Computed values

Ca2ZrO4 in Pbam, (100) surface, 14.2 Å film
functional: PBEsol
E$_{surf}$: 1.41 J/m^2

Zr$_2$NbAu in P4/mmm, (110)-oriented surface, 7.3 Å thick film
functional: HSE06
remark: doubtful: it includes the strain energy of another functional's geometry
E$_{surf}$: 1.83 J/m^2

Sr4CaO5 in I4/m, (110) surface, 5.6 Å film
functional: MACE-MPA-0+D3(BJ) (machine-learned potential)
E$_{surf}$: 1.20 J/m^2

rock-salt CeSb, (110)-oriented surface, 13.3 Å thick film
functional: PBEsol+SOC
E$_{surf}$: 1.15 J/m^2

Sc3Au2Cu in P4/mmm, (110) surface, 11.7 Å film
functional: HSE06
remark: doubtful: it includes the strain energy of another functional's geometry
E$_{surf}$: 1.28 J/m^2

GaB$_2$As$_2$Sb in Imm2, (100)-oriented surface, 5.3 Å thick film
functional: LDA
remark: doubtful: it includes the strain energy of another functional's geometry
E$_{surf}$: 1.00 J/m^2

ScPdNiGa in F$\bar{4}$3m, (110)-oriented surface, 6.5 Å thick film
functional: r2SCAN
E$_{surf}$: 1.36 J/m^2

CaNbIr$_2$Al in I$\bar{4}$m2, (100)-oriented surface, 8.3 Å thick film
functional: SG4
remark: doubtful: it includes the strain energy of another functional's geometry
E$_{surf}$: 1.78 J/m^2

Ti$_6$CoCu in I4/mmm, (100)-oriented surface, 8.4 Å thick film
functional: N12
remark: doubtful: it includes the strain energy of another functional's geometry
E$_{surf}$: 2.03 J/m^2

LaVO$_4$ in I4$_1$/a, (001)-oriented surface, 5.9 Å thick film
functional: HISS
remark: doubtful: it includes the strain energy of another functional's geometry
E$_{surf}$: 0.66 J/m^2

MgHf2S4 in C2/m, (001) surface, 16.4 Å film
functional: r2SCAN+rVV10
remark: doubtful: it includes the strain energy of another functional's geometry
E$_{surf}$: 1.87 J/m^2

Pt2NiCu3 in C2/m, (100) surface, 15.6 Å film
functional: r2SCAN-L
remark: doubtful: it includes the strain energy of another functional's geometry
E$_{surf}$: 1.82 J/m^2